Computed values

Crystal, Space group, Functional, Bulk modulus B [GPa]
Ca2Fe3Sb(PO4)6, R3, r2SCAN+U, 108